Relaxed structures from a DFT study of Sc on Pt's site at the 1/2⟨110⟩ 60° dislocation in Pt (Fm-3m)

They can include metastable forms and reference structures, such as a clean host or a free molecule. Learned potentials proposed many of the starting structures, and made any amorphous part.

The defect in the dipole's cell (Pt629Sc), relaxed in PBEsol with the first 423 atoms held:
630
Lattice="42.2779 0 -0.6929 1.1936 27.1104 0.6847 0 0 8.3149" pbc="T T T"
Pt 40.86 10.074 -0.264
Pt 42.398 12.442 -0.335
Pt 39.259 14.587 -0.259
Pt 14.929 1.365 -0.198
Pt 28.166 5.28 -0.194
Pt 23.306 5.441 -0.23
Pt 25.012 7.633 -0.173
Pt 39.349 7.726 -0.17
Pt 36.134 9.88 -0.16
Pt 37.696 12.225 -0.211
Pt 41.211 3.319 -0.053
Pt 33.006 5.25 -0.098
Pt 37.839 5.403 -0.083
Pt 29.799 7.508 -0.136
Pt 34.577 7.553 -0.115
Pt 31.403 9.778 -0.118
Pt 26.667 9.852 -0.117
Pt 39.685 1.034 0.012
Pt 36.293 3.096 -0.031
Pt 6.497 8.136 0.16
Pt 3.283 10.302 0.276
Pt 1.832 7.935 0.397
Pt 3.902 3.552 0.641
Pt 0.425 5.613 0.55
Pt 2.385 1.282 0.67
Pt 5.384 5.79 0.67
Pt 7.409 1.505 0.841
Pt 42.799 23.824 0.782
Pt 39.347 25.862 0.753
Pt 41.306 21.53 0.872
Pt 39.896 19.208 1.022
Pt 17.409 1.259 1.143
Pt 40.049 12.33 1.115
Pt 41.607 14.702 1.062
Pt 12.444 1.446 1.191
Pt 19.124 3.394 1.151
Pt 9.064 3.68 1.159
Pt 30.59 5.237 1.244
Pt 25.738 5.352 1.16
Pt 20.866 5.542 1.173
Pt 15.929 5.752 1.247
Pt 27.405 7.556 1.227
Pt 22.625 7.728 1.214
Pt 41.734 7.829 1.162
Pt 38.498 9.97 1.181
Pt 35.341 12.139 1.224
Pt 14.135 3.605 1.255
Pt 35.419 5.313 1.308
Pt 40.266 5.507 1.277
Pt 10.762 5.854 1.346
Pt 32.19 7.507 1.269
Pt 36.963 7.631 1.253
Pt 17.899 7.949 1.26
Pt 13.284 8.148 1.343
Pt 29.034 9.793 1.27
Pt 33.769 9.811 1.255
Pt 24.306 9.941 1.27
Pt 19.616 10.17 1.302
Pt 37.2 0.908 1.405
Pt 42.171 1.156 1.377
Pt 38.747 3.204 1.353
Pt 8.763 8.133 1.436
Pt 14.958 10.408 1.369
Pt 21.236 12.392 1.36
Pt 16.558 12.638 1.411
Pt 2.049 26.11 1.411
Pt 7.009 26.345 1.436
Pt 10.299 10.499 1.458
Pt 11.866 12.784 1.473
Pt 18.149 14.861 1.467
Pt 13.451 15.044 1.499
Pt 8.742 15.061 1.545
Pt 15.062 17.283 1.539
Pt 10.327 17.362 1.539
Pt 7.154 19.589 1.536
Pt 3.893 21.74 1.505
Pt 8.726 21.892 1.52
Pt 5.439 24.047 1.453
Pt 5.625 10.413 1.583
Pt 7.17 12.741 1.56
Pt 4.032 14.919 1.631
Pt 5.595 17.263 1.58
Pt 2.381 19.417 1.591
Pt 16.719 19.502 1.596
Pt 11.931 19.631 1.558
Pt 13.566 21.857 1.617
Pt 10.327 24.161 1.561
Pt 4.186 8.041 1.68
Pt 0.937 10.184 1.742
Pt 2.468 12.557 1.679
Pt 0.869 17.07 1.684
Pt 15.229 24.049 1.711
Pt 11.971 26.372 1.709
Pt 16.908 26.219 1.792
Pt 2.878 5.714 1.933
Pt 1.406 3.435 2.005
Pt 4.893 1.414 2.082
Pt 41.839 25.987 2.124
Pt 6.46 3.672 2.175
Pt 40.326 23.708 2.189
Pt 42.273 19.314 2.337
Pt 42.398 12.442 2.437
Pt 40.791 16.959 2.449
Pt 9.943 1.492 2.474
Pt 23.306 5.441 2.541
Pt 40.859 10.074 2.507
Pt 39.259 14.587 2.513
Pt 14.929 1.365 2.573
Pt 16.637 3.508 2.587
Pt 28.166 5.28 2.577
Pt 18.411 5.65 2.59
Pt 8.079 5.824 2.644
Pt 29.799 7.508 2.636
Pt 25.012 7.633 2.599
Pt 39.349 7.726 2.602
Pt 20.252 7.835 2.617
Pt 36.134 9.88 2.612
Pt 37.696 12.225 2.561
Pt 36.293 3.096 2.741
Pt 41.211 3.319 2.719
Pt 11.615 3.668 2.662
Pt 33.006 5.25 2.674
Pt 37.839 5.403 2.688
Pt 13.394 5.828 2.683
Pt 34.577 7.553 2.657
Pt 15.576 8.061 2.684
Pt 31.403 9.778 2.654
Pt 26.667 9.852 2.654
Pt 21.955 10.049 2.667
Pt 17.285 10.295 2.717
Pt 39.685 1.034 2.783
Pt 11.017 8.177 2.773
Pt 12.629 10.482 2.798
Pt 18.898 12.518 2.77
Pt 14.214 12.732 2.826
Pt 2.986 23.939 2.84
Pt 4.534 26.236 2.789
Pt 6.497 8.136 2.932
Pt 7.97 10.47 2.898
Pt 9.519 12.784 2.899
Pt 15.803 14.967 2.87
Pt 11.096 15.078 2.904
Pt 17.423 17.193 2.923
Pt 7.96 17.331 2.938
Pt 12.695 17.344 2.923
Pt 4.767 19.512 2.939
Pt 9.541 19.634 2.925
Pt 1.466 21.637 2.916
Pt 6.312 21.83 2.886
Pt 11.142 21.902 2.95
Pt 7.883 24.131 2.87
Pt 9.486 26.403 2.935
Pt 3.283 10.302 3.048
Pt 4.817 12.664 3.001
Pt 6.387 15.004 2.968
Pt 3.231 17.173 3.01
Pt 14.325 19.58 2.967
Pt 15.994 21.783 3.035
Pt 12.779 24.121 3.044
Pt 1.679 14.814 3.077
Pt 17.681 23.958 3.103
Pt 1.832 7.935 3.169
Pt 14.443 26.308 3.173
Pt 0.425 5.613 3.322
Pt 2.385 1.282 3.441
Pt 3.902 3.552 3.412
Pt 5.385 5.79 3.442
Pt 39.347 25.862 3.524
Pt 7.409 1.505 3.613
Pt 41.306 21.53 3.643
Pt 42.799 23.824 3.553
Pt 41.607 14.702 3.833
Pt 39.896 19.208 3.794
Pt 17.409 1.259 3.915
Pt 19.124 3.394 3.923
Pt 9.064 3.68 3.931
Pt 25.738 5.352 3.931
Pt 20.866 5.543 3.944
Pt 41.734 7.829 3.933
Pt 40.049 12.33 3.886
Pt 12.444 1.446 3.963
Pt 14.135 3.605 4.027
Pt 30.59 5.237 4.016
Pt 40.266 5.507 4.048
Pt 15.929 5.752 4.018
Pt 32.19 7.507 4.04
Pt 27.405 7.556 3.998
Pt 36.963 7.631 4.025
Pt 22.625 7.728 3.986
Pt 17.9 7.949 4.032
Pt 29.034 9.793 4.042
Pt 33.769 9.811 4.026
Pt 24.306 9.941 4.042
Pt 38.498 9.97 3.953
Pt 35.341 12.139 3.996
Pt 42.171 1.156 4.149
Pt 38.747 3.204 4.125
Pt 35.419 5.313 4.079
Pt 10.763 5.854 4.118
Pt 13.284 8.148 4.114
Pt 19.616 10.17 4.074
Pt 14.958 10.408 4.14
Pt 21.236 12.392 4.132
Pt 37.2 0.908 4.177
Pt 8.763 8.133 4.208
Pt 10.299 10.499 4.23
Pt 16.558 12.638 4.183
Pt 11.866 12.784 4.245
Pt 18.149 14.861 4.239
Pt 5.439 24.047 4.225
Pt 2.049 26.11 4.182
Pt 7.009 26.345 4.208
Pt 7.17 12.741 4.331
Pt 13.451 15.044 4.271
Pt 8.742 15.061 4.316
Pt 15.062 17.283 4.311
Pt 10.327 17.362 4.311
Pt 7.153 19.589 4.308
Pt 11.931 19.631 4.33
Pt 3.893 21.74 4.277
Pt 8.726 21.892 4.292
Pt 10.327 24.161 4.332
Pt 5.625 10.413 4.355
Pt 2.468 12.557 4.45
Pt 4.032 14.919 4.403
Pt 5.595 17.263 4.352
Pt 2.381 19.417 4.362
Pt 16.719 19.502 4.367
Pt 13.566 21.857 4.389
Pt 4.186 8.041 4.452
Pt 0.937 10.184 4.514
Pt 0.869 17.07 4.456
Pt 15.229 24.049 4.482
Pt 11.971 26.372 4.48
Pt 16.908 26.219 4.564
Pt 2.878 5.714 4.705
Pt 1.406 3.435 4.777
Pt 4.894 1.414 4.854
Pt 6.46 3.672 4.947
Pt 41.839 25.987 4.895
Pt 40.325 23.708 4.96
Pt 42.273 19.314 5.109
Pt 9.943 1.492 5.246
Pt 42.398 12.442 5.208
Pt 40.791 16.959 5.22
Pt 14.929 1.365 5.345
Pt 28.166 5.28 5.349
Pt 23.306 5.441 5.313
Pt 40.859 10.074 5.279
Pt 37.696 12.225 5.332
Pt 39.259 14.587 5.284
Pt 16.638 3.508 5.359
Pt 11.615 3.668 5.433
Pt 33.006 5.25 5.445
Pt 18.412 5.65 5.362
Pt 8.079 5.824 5.416
Pt 29.799 7.508 5.408
Pt 25.012 7.633 5.37
Pt 34.577 7.553 5.428
Pt 39.349 7.726 5.373
Pt 20.252 7.835 5.389
Pt 31.403 9.778 5.425
Pt 26.667 9.852 5.426
Pt 36.134 9.88 5.384
Pt 21.955 10.049 5.439
Pt 36.293 3.096 5.513
Pt 41.211 3.319 5.491
Pt 37.839 5.403 5.46
Pt 13.394 5.828 5.455
Pt 15.576 8.061 5.456
Pt 11.017 8.177 5.545
Pt 17.285 10.295 5.489
Pt 18.898 12.518 5.542
Pt 39.685 1.034 5.555
Pt 12.629 10.482 5.569
Pt 14.214 12.732 5.597
Pt 15.803 14.967 5.641
Pt 2.986 23.939 5.612
Pt 7.883 24.131 5.642
Pt 4.534 26.236 5.56
Pt 6.497 8.136 5.703
Pt 7.97 10.47 5.67
Pt 9.519 12.784 5.67
Pt 6.387 15.004 5.739
Pt 11.096 15.078 5.675
Pt 17.423 17.193 5.695
Pt 7.96 17.331 5.71
Pt 12.695 17.344 5.695
Pt 4.767 19.512 5.711
Pt 9.541 19.634 5.697
Pt 14.325 19.58 5.739
Pt 1.465 21.637 5.688
Pt 6.312 21.83 5.658
Pt 11.142 21.902 5.722
Pt 9.486 26.403 5.706
Pt 3.283 10.302 5.819
Pt 4.817 12.664 5.772
Pt 1.679 14.814 5.848
Pt 3.231 17.173 5.782
Pt 15.994 21.783 5.807
Pt 12.779 24.121 5.815
Pt 1.832 7.935 5.94
Pt 17.68 23.958 5.875
Pt 14.443 26.308 5.944
Pt 0.425 5.613 6.093
Pt 2.385 1.282 6.213
Pt 3.902 3.552 6.184
Pt 5.385 5.79 6.213
Pt 42.799 23.824 6.325
Pt 39.347 25.862 6.296
Pt 7.409 1.505 6.384
Pt 41.306 21.53 6.415
Pt 41.607 14.702 6.605
Pt 39.896 19.208 6.565
Pt 17.409 1.259 6.687
Pt 12.444 1.446 6.735
Pt 19.124 3.394 6.695
Pt 9.064 3.68 6.702
Pt 25.738 5.352 6.703
Pt 20.866 5.543 6.716
Pt 41.734 7.829 6.705
Pt 38.498 9.97 6.725
Pt 40.049 12.33 6.658
Pt 14.135 3.605 6.798
Pt 30.59 5.237 6.788
Pt 40.266 5.507 6.82
Pt 15.929 5.752 6.79
Pt 32.19 7.507 6.812
Pt 27.405 7.556 6.77
Pt 36.963 7.631 6.797
Pt 22.625 7.728 6.758
Pt 17.9 7.949 6.803
Pt 29.034 9.793 6.814
Pt 33.769 9.811 6.798
Pt 24.306 9.941 6.814
Pt 19.616 10.17 6.846
Pt 35.341 12.139 6.768
Pt 37.2 0.908 6.948
Pt 42.171 1.156 6.921
Pt 38.747 3.204 6.897
Pt 35.419 5.313 6.851
Pt 10.762 5.854 6.889
Pt 13.284 8.148 6.886
Pt 14.958 10.408 6.912
Pt 21.236 12.392 6.904
Pt 8.763 8.133 6.98
Pt 10.299 10.499 7.002
Pt 16.558 12.638 6.954
Pt 11.866 12.784 7.017
Pt 18.149 14.861 7.011
Pt 13.451 15.044 7.042
Pt 3.893 21.74 7.048
Pt 5.439 24.047 6.996
Pt 2.049 26.11 6.954
Pt 7.009 26.345 6.979
Pt 5.625 10.413 7.126
Pt 7.17 12.741 7.103
Pt 8.742 15.061 7.088
Pt 5.595 17.263 7.123
Pt 15.062 17.283 7.083
Pt 10.327 17.362 7.083
Pt 2.381 19.417 7.134
Pt 16.719 19.502 7.139
Pt 7.153 19.589 7.08
Pt 11.931 19.631 7.101
Pt 8.726 21.892 7.063
Pt 10.327 24.161 7.104
Pt 4.186 8.041 7.224
Pt 2.468 12.557 7.222
Pt 4.032 14.919 7.174
Pt 0.869 17.07 7.227
Pt 13.566 21.857 7.16
Pt 0.937 10.184 7.286
Pt 15.229 24.049 7.254
Pt 16.908 26.219 7.336
Pt 11.971 26.372 7.252
Pt 1.406 3.435 7.549
Pt 2.878 5.714 7.477
Pt 4.893 1.414 7.625
Pt 6.46 3.672 7.718
Pt 40.325 23.708 7.732
Pt 41.839 25.987 7.667
Pt 42.273 19.314 7.88
Pt 9.943 1.492 8.018
Pt 40.791 16.959 7.992
Pt 16.637 3.508 8.131
Pt 18.411 5.65 8.134
Pt 11.615 3.668 8.205
Pt 8.079 5.824 8.187
Pt 13.393 5.828 8.227
Pt 20.252 7.835 8.16
Pt 15.576 8.061 8.227
Pt 21.955 10.049 8.211
Pt 11.017 8.177 8.317
Pt 17.285 10.295 8.261
Pt 12.629 10.482 8.341
Pt 18.898 12.518 8.314
Pt 4.533 26.236 8.332
Pt 7.97 10.47 8.442
Pt 14.214 12.732 8.369
Pt 9.519 12.784 8.442
Pt 15.803 14.967 8.413
Pt 11.096 15.078 8.447
Pt 6.312 21.83 8.429
Pt 2.986 23.939 8.384
Pt 7.883 24.131 8.414
Pt 4.817 12.664 8.544
Pt 6.387 15.004 8.511
Pt 17.423 17.193 8.467
Pt 7.96 17.331 8.482
Pt 12.695 17.344 8.467
Pt 4.767 19.512 8.483
Pt 9.541 19.634 8.468
Pt 14.325 19.58 8.511
Pt 1.465 21.637 8.46
Pt 11.142 21.902 8.493
Pt 9.485 26.403 8.478
Pt 1.679 14.814 8.62
Pt 3.231 17.173 8.554
Pt 15.994 21.783 8.578
Pt 17.68 23.958 8.647
Pt 12.779 24.121 8.587
Pt 14.443 26.308 8.716
Pt 24.828 0.918 -0.365
Pt 29.767 0.772 -0.279
Pt 19.888 1.137 -0.296
Pt 26.504 3.088 -0.284
Pt 31.406 2.984 -0.134
Pt 28.278 12.087 -0.078
Pt 32.989 12.083 -0.125
Pt 29.868 14.342 -0.057
Pt 34.559 14.408 -0.14
Pt 34.73 0.801 -0.009
Pt 23.576 12.27 -0.045
Pt 25.164 14.493 0.009
Pt 31.425 16.649 -0.038
Pt 32.936 19.022 -0.009
Pt 20.489 14.741 0.061
Pt 26.763 16.71 0.051
Pt 22.108 16.966 0.12
Pt 28.401 18.934 0.105
Pt 31.048 21.297 0.107
Pt 23.827 19.195 0.162
Pt 19.104 19.408 0.206
Pt 25.853 21.388 0.169
Pt 20.873 21.595 0.246
Pt 27.631 23.509 0.162
Pt 29.297 25.69 0.24
Pt 32.676 23.477 0.28
Pt 22.625 23.739 0.266
Pt 24.338 25.873 0.277
Pt 19.378 26.111 0.372
Pt 34.328 25.644 0.591
Pt 36.362 21.351 0.766
Pt 37.836 23.593 0.783
Pt 27.288 0.829 1.03
Pt 22.356 1.021 1.046
Pt 24.05 3.179 1.094
Pt 38.442 16.843 1.143
Pt 28.953 3.016 1.153
Pt 36.91 14.482 1.191
Pt 32.247 0.741 1.267
Pt 33.849 3.012 1.326
Pt 30.636 12.053 1.287
Pt 25.922 12.164 1.323
Pt 32.214 14.357 1.291
Pt 33.753 16.682 1.296
Pt 35.215 19.012 1.26
Pt 27.512 14.384 1.366
Pt 22.827 14.616 1.423
Pt 29.107 16.6 1.405
Pt 30.676 18.957 1.423
Pt 24.437 16.84 1.476
Pt 19.771 17.084 1.526
Pt 26.134 19.068 1.515
Pt 28.36 21.275 1.483
Pt 30.11 23.464 1.542
Pt 21.471 19.302 1.576
Pt 33.695 21.328 1.582
Pt 23.309 21.487 1.606
Pt 25.117 23.62 1.6
Pt 26.8 25.786 1.64
Pt 18.422 21.694 1.651
Pt 20.139 23.854 1.691
Pt 31.785 25.65 1.735
Pt 21.853 25.989 1.71
Pt 35.282 23.475 2.032
Pt 36.838 25.73 2.115
Pt 38.859 21.427 2.262
Pt 24.813 0.934 2.409
Pt 29.756 0.765 2.492
Pt 19.886 1.137 2.476
Pt 26.505 3.089 2.488
Pt 21.592 3.28 2.5
Pt 37.537 19.1 2.506
Pt 31.404 2.979 2.636
Pt 32.989 12.081 2.647
Pt 34.559 14.407 2.633
Pt 36.098 16.736 2.61
Pt 28.276 12.08 2.694
Pt 23.576 12.272 2.726
Pt 29.873 14.317 2.718
Pt 31.433 16.638 2.734
Pt 34.721 0.797 2.76
Pt 25.166 14.493 2.781
Pt 20.489 14.74 2.833
Pt 26.767 16.711 2.823
Pt 32.936 19.028 2.764
Pt 22.108 16.965 2.891
Pt 28.421 18.961 2.858
Pt 23.817 19.189 2.935
Pt 30.956 21.281 2.866
Pt 25.803 21.379 2.944
Pt 27.604 23.508 2.942
Pt 19.099 19.404 2.979
Pt 20.843 21.593 3.02
Pt 32.658 23.454 3.05
Pt 22.61 23.736 3.036
Pt 29.276 25.685 3.012
Pt 24.326 25.87 3.049
Pt 19.376 26.111 3.145
Pt 34.315 25.635 3.361
Pt 36.377 21.348 3.54
Pt 37.839 23.595 3.555
Pt 27.288 0.829 3.801
Pt 22.357 1.02 3.821
Pt 28.953 3.016 3.925
Pt 24.05 3.179 3.868
Pt 38.442 16.844 3.915
Pt 32.246 0.739 4.037
Pt 36.909 14.482 3.963
Pt 35.216 19.011 4.031
Pt 33.849 3.012 4.096
Pt 30.637 12.053 4.062
Pt 25.922 12.165 4.096
Pt 27.514 14.386 4.137
Pt 32.215 14.357 4.065
Pt 33.752 16.684 4.069
Pt 22.826 14.616 4.195
Pt 29.106 16.607 4.153
Pt 24.437 16.84 4.248
Pt 30.678 18.955 4.205
Pt 19.771 17.084 4.298
Pt 26.134 19.068 4.281
Pt 21.47 19.302 4.35
Pt 28.339 21.277 4.319
Pt 33.704 21.328 4.331
Pt 30.105 23.465 4.318
Pt 23.3 21.486 4.367
Pt 18.421 21.694 4.427
Pt 25.112 23.619 4.375
Pt 26.795 25.788 4.392
Pt 20.139 23.854 4.467
Pt 31.783 25.649 4.504
Pt 21.853 25.989 4.482
Pt 35.287 23.476 4.8
Pt 36.841 25.731 4.885
Pt 38.857 21.427 5.037
Pt 24.827 0.917 5.184
Pt 19.888 1.137 5.248
Pt 29.764 0.771 5.264
Pt 26.504 3.087 5.26
Pt 21.592 3.28 5.272
Pt 37.535 19.103 5.28
Pt 31.406 2.983 5.407
Pt 32.989 12.083 5.42
Pt 34.559 14.408 5.405
Pt 36.098 16.736 5.382
Pt 34.732 0.802 5.53
Pt 28.278 12.087 5.466
Pt 23.576 12.271 5.498
Pt 29.868 14.341 5.492
Pt 31.425 16.648 5.509
Pt 32.936 19.032 5.536
Pt 25.165 14.493 5.553
Pt 20.489 14.74 5.604
Pt 26.761 16.709 5.596
Pt 28.407 18.931 5.608
Pt 31.018 21.3 5.622
Pt 22.108 16.966 5.663
Pt 23.827 19.196 5.707
Pt 25.842 21.389 5.719
Pt 27.622 23.506 5.726
Pt 19.104 19.409 5.753
Pt 20.871 21.596 5.796
Pt 32.676 23.477 5.822
Pt 22.624 23.738 5.809
Pt 29.293 25.689 5.783
Pt 24.337 25.872 5.821
Pt 19.377 26.111 5.917
Pt 34.335 25.645 6.131
Pt 36.347 21.351 6.312
Pt 37.833 23.591 6.328
Pt 27.294 0.826 6.572
Pt 22.361 1.021 6.591
Pt 24.052 3.176 6.638
Pt 28.954 3.018 6.697
Pt 36.91 14.482 6.735
Pt 38.442 16.844 6.686
Pt 32.269 0.76 6.811
Pt 30.636 12.059 6.832
Pt 32.214 14.363 6.836
Pt 33.752 16.685 6.839
Pt 35.214 19.011 6.804
Pt 33.853 3.016 6.868
Pt 25.923 12.165 6.867
Pt 27.514 14.393 6.91
Pt 29.099 16.639 6.937
Pt 22.825 14.613 6.966
Pt 24.434 16.84 7.02
Pt 30.665 18.99 6.974
Pt 19.772 17.085 7.069
Pt 26.148 19.078 7.053
Pt 21.48 19.305 7.12
Sc 28.479 21.249 7.06
Pt 33.661 21.329 7.111
Pt 23.357 21.493 7.144
Pt 30.123 23.466 7.085
Pt 25.127 23.625 7.147
Pt 18.431 21.696 7.197
Pt 20.146 23.856 7.237
Pt 26.823 25.759 7.172
Pt 31.822 25.683 7.281
Pt 21.858 25.99 7.254
Pt 35.279 23.476 7.574
Pt 36.843 25.732 7.658
Pt 38.855 21.427 7.806
Pt 21.592 3.281 8.042
Pt 37.536 19.102 8.049
Pt 36.098 16.736 8.153
